Formula & Symmetry & Case & Theory & Remark & Result & observed \\
\hline
Ag$_6$Al$_2$GeO$_6$ & P-31m & - & r²SCAN & - & atomic volume 12.5 Å^3/atom & - \\
tellurium dioxide (TeO$_2$) & Pca2$_1$ & - & r2SCAN+D4 & - & computed band gap 2.55 eV & TeO2 (α, P41212): optical gap = 3.75 eV \\
Dy$_2$CdGe$_2$ & P4/mbm & - & PBEsol & - & ΔH$_f$ -0.79 eV per atom & - \\
Cs2DyAg3Te4 & Pnma & - & HSE06 & 4f levels left out & computed band gap 1.53 eV & - \\
Tl2SrTiSe4 & P2_12_12 & - & r2SCAN+rVV10 & - & atomic volume 29.3 Å^3/atom & - \\
Ba2Hg6ZrTi7O24 & R3 & - & r2SCANh & - & total magnetic moment per atom 0.00 μ_B/atom & - \\
MnSn(BO3)2 & R-3 & temperature: 300 & r2SCAN+U & without scattering by spins & largest principal value of the r2SCAN+U BTE lattice thermal conductivity tensor at 300 K 12.49 W/mK; average κ$_L$ at 300 K without isotope scattering (r2SCAN+U, phonon BTE) 11.34 W/mK; κ$_{ph}$,a (300 K, r2SCAN+U BTE) 12.49 W/mK; b-axis κ$_L$ at 300 K from the phonon BTE with r2SCAN+U 12.49 W/mK; c-axis lattice thermal conductivity at 300 K from the Boltzmann transport equation with r2SCAN+U 8.12 W/mK & - \\
CuMgS$_2$ & R3m & (01-18) facet & r²SCAN & - & specific surface energy 0.49 J/m² & - \\
Tl$_2$SeS & P4/mbm & - & r2SCAN+rVV10 & - & atomic volume 27.1 Å^3/atom & - \\
BeZn2SiAsPSe2 & Pmm2 & - & r²SCAN & - & total magnetic moment per atom 0.00 μ_B/atom & - \\
KRaHgAs & F-43m & - & r2SCAN+rVV10 & - & total magnetic moment per atom 0.00 μ_B/atom & - \\
Zn$_4$P$_6$N$_{12}$S & I-43m & (310) facet & r²SCAN & may be polar & specific surface energy 2.20 J/m² & - \\